We ran HSE on CsRbK2Pt2Te4 (space group C2) ((010) in-plane biaxial strain of -1%) and found that its theoretical band gap is 1.7 eV.